{"formula": "simple cubic Se", "sg": "Pm-3m", "case": "at 4.5 GPa", "xc": "r²SCAN", "calculated VBM–CBM gap [eV]": 0.00, "measured": "Se (hexagonal (grey, metallic), P3121) at ambient pressure: band gap 1.79 eV (300 K)"}
{"formula": "sodium magnesium fluoride", "sg": "Pnma", "case": "+2.25% biaxial strain in the (001) plane", "xc": "r²SCAN+D4", "calculated VBM–CBM gap [eV]": 7.83}